GaN, B_Ga-Fe_Ga, charge +1, spin 3, about C1 symmetry, nucleus: Ga with 4 N at 1.93 to 1.94 Å, 4.49 Å from the atom with the most spin / HSE06 (remark: a state with opposed spins is lower; not HSE06's ground state; the isotropic part lacks core polarization) / isotropic ⁶⁹Ga hyperfine coupling a -16.5 MHz / axial ⁶⁹Ga hyperfine coupling b (A∥ = a + 2b) 0.17 MHz